{"compound": "reaction Ru(cymene)(tmm)* → Ru(cymene)* + tmm* on Ru(0001)", "system": "cymene: p-cymene, tmm: trimethylenemethane", "method": "r2SCAN+rVV10//rev-vdW-DF2", "remark": "the same calculation in rev-vdW-DF2 missed its lab check; the path may rise further; only an estimate, as no saddle converged", "forward activation barrier from the adsorbed reactant [eV]": 1.36, "saddle-point energy with respect to the gaseous reactant [eV]": -0.92}